First-principles data

* SrAg2Cl4 (I422, No. 97): r2SCAN formation energy from the elements -1.51 eV/atom
* LaIr2 (Fd-3m, No. 227): PBE formation energy from the elements -0.70 eV/atom
* L21 LuAu2In: r2SCAN theoretical density 14.05 g/cm^3, decomposition energy (negative if stable) 10 meV/atom, E_coh 4.12 eV/atom, DOS(EF) 0.39 per eV per atom
* AsTeI (P63mc, No. 186): vdW-DF3-opt2 sliding barrier ΔE_slide 2.03 meV/Å^2, sliding energy barrier (higher value if there are two interlayer gaps) 2.03 meV/Å^2
* scandium oxyiodide (C2/m, No. 12): HSE06+D3 calculated lowest direct bandgap 3.37 eV, theoretical density 4.88 g/cm^3, decomposition energy (negative if stable) -26 meV/atom
* AlTaO4 (I41md): DD-r2SCANH with spin-orbit coupling DD-r2SCANH minimum direct gap minus fundamental gap 0.01 eV
* Si: the Si(001) surface with 1 C, 2 Si and 2 H added, structure 4456b7: r2SCAN energy relative to the starting structure -3.53 eV
* NbVO2F6 (Amm2): r2SCAN+rVV10 average volume per atom 12.4 Å3/atom